Relaxed structures from a DFT study of the aqueous oxidation of the Si-B bond of SiH2(OH)-BH3⁻ (a cluster model of boron-doped silicon) by H2O2 with HCl; 3 further explicit waters, its parts already together, one-step oxidation

They can include metastable forms and fragments. Learned potentials proposed many of the starting structures.

The reactants' complex (1 B, 1 Cl, 15 H, 6 O and 1 Si atoms, charge -1, singlet), relaxed in B3LYP-D4 in a continuum of water:
24
pbc="F F F"
O 1.203 -1.327 -0.179
Si -0.077 -2.427 -0.52
B -1.863 -1.904 0.186
O -1.068 1.66 1.211
O -2.169 0.897 1.731
Cl 1.369 0.326 2.474
O 2.776 2.088 0.291
O 1.556 0.764 -1.563
O -0.854 1.637 -1.524
H 2.058 1.359 -0.899
H 0.442 -3.758 -0.05
H 0.053 -2.515 -2.012
H -1.819 -1.845 1.417
H -2.179 -0.809 -0.296
H -2.686 -2.757 -0.165
H -1.004 1.634 -0.545
H 2.391 1.617 1.072
H -2.163 0.081 1.167
H 1.441 -0.138 -1.06
H 2.489 3.01 0.383
H -0.268 1.243 1.645
H 1.212 -0.919 0.721
H -1.44 0.942 -1.865
H 0.6 1.142 -1.62

The products' complex (1 B, 1 Cl, 15 H, 6 O and 1 Si atoms, charge -1, singlet), relaxed in B3LYP-D4 in a continuum of water:
24
pbc="F F F"
O -1.666 1.437 0.937
Si -2.61 0.555 -0.074
B 1.101 1.235 -2.088
O -1.752 -0.622 -0.872
O 1.923 -1.707 -0.343
Cl -0.74 -2.794 1.037
O 0.603 -0.247 -2.053
O -0.133 -0.124 2.543
O 2.201 0.573 1.19
H -0.325 -0.329 -1.694
H -3.117 1.479 -1.105
H -3.704 -0.106 0.676
H 2.272 1.2 -2.454
H 0.996 1.724 -0.959
H 0.381 1.833 -2.883
H -1.469 -1.401 -0.318
H 1.166 -2.156 0.098
H 1.414 0.397 1.754
H -1.135 0.941 1.612
H 1.163 -0.834 -1.442
H -0.256 -0.163 3.505
H -0.321 -1.034 2.206
H 1.854 1.108 0.452
H 2.153 -0.968 0.274

An intermediate (1 B, 1 Cl, 15 H, 6 O and 1 Si atoms, charge -1, singlet), relaxed in B3LYP-D4 in a continuum of water:
24
pbc="F F F"
O 0.373 -0.752 -0.249
Si -0.11 -1.926 -1.304
B 0.973 -2.501 -3.138
O -1.884 -0.764 2.028
O -0.472 -0.676 2.302
Cl -2.691 2.098 1.099
O 1.606 2.963 1.064
O -0.136 2.052 2.986
O -0.126 1.758 -0.716
H 2.45 2.493 1.14
H -1.413 -1.551 -1.877
H -0.026 -3.174 -0.534
H -0.04 -3.135 -2.84
H 0.794 -1.869 -4.154
H 1.962 -3.189 -3.019
H -2.129 0.16 1.746
H -0.074 -0.765 1.393
H 1.063 2.643 1.829
H 0.196 0.224 -0.473
H 1.17 -1.568 -2.275
H -0.96 2.279 2.501
H -0.103 1.076 2.882
H -0.971 1.897 -0.228
H 0.547 2.229 -0.165

An intermediate (1 B, 1 Cl, 15 H, 6 O and 1 Si atoms, charge -1, singlet), relaxed in B3LYP-D4 in a continuum of water:
24
pbc="F F F"
O 0.373 -1.035 -0.408
Si 1.481 0.034 0.186
B 3.852 -0.612 -0.71
O -1.878 -1.562 1.016
O -1.744 -0.962 2.319
Cl -1.94 2.451 -0.551
O -3.75 -0.059 -0.089
O -0.013 0.988 1.211
O -1.039 0.14 -2.622
H -0.522 -0.379 -1.975
H 2.083 -0.204 1.503
H 1.69 1.261 -0.589
H 4.348 -1.626 -0.237
H 4.071 0.39 -0.046
H 4.048 -0.453 -1.907
H -2.626 -1.03 0.601
H -1.135 -0.21 2.14
H 2.592 -0.879 -0.677
H -1.353 0.902 -2.093
H -4.462 0.162 0.531
H -0.669 1.504 0.636
H 0.308 1.618 1.882
H -0.45 -1.225 0.114
H -3.265 0.789 -0.233

The reactants' complex (1 B, 1 Cl, 15 H, 6 O and 1 Si atoms, charge -1, singlet), relaxed in B3LYP-D4 in a continuum of water:
24
pbc="F F F"
O 0.541 -0.295 1.354
Si 0.39 -2.069 1.369
B 0.835 -2.903 -0.372
O -1.531 1.201 1.361
O -2.578 0.61 0.569
Cl 0.581 2.022 -2.474
O 2.238 0.783 -0.18
O -1.308 -0.324 -1.567
O -0.821 3.323 -0.007
H -0.302 0.292 1.369
H -1 -2.165 1.905
H 1.266 -2.413 2.531
H 1.962 -2.541 -0.714
H 0.814 -4.123 -0.178
H 0.001 -2.618 -1.237
H -2.084 0.226 -0.219
H 1.242 0.155 0.73
H 1.754 1.208 -0.935
H 2.705 1.507 0.266
H -0.4 2.97 -0.829
H -0.684 0.372 -1.881
H -0.755 -1.113 -1.403
H -1.573 3.852 -0.316
H -1.293 2.046 0.857

An intermediate (1 B, 1 Cl, 15 H, 6 O and 1 Si atoms, charge -1, singlet), relaxed in B3LYP-D4 in a continuum of water:
24
pbc="F F F"
O 0.661 -1.863 0.83
Si -0.977 -1.425 0.937
B -1.903 -0.172 2.494
O 0.558 1.012 0.755
O -0.494 0.261 0.121
Cl -0.179 3.856 0.088
O 1.003 2.724 -2.573
O 0.313 0.153 -2.179
O 2.253 -1.54 -1.389
H 0.872 -2.685 1.298
H -1.669 -1.614 -0.368
H -1.456 -2.62 1.704
H -1.919 1.04 2.492
H -2.492 -0.555 1.46
H -2.363 -0.776 3.44
H 1.111 -0.43 -2.071
H -0.691 -0.508 2.421
H 1.722 -1.718 -0.574
H 0.64 1.074 -2.377
H 0.664 3.145 -1.743
H -0.164 0.19 -0.944
H 0.261 1.957 0.592
H 2.291 -2.388 -1.857
H 1.96 2.883 -2.558
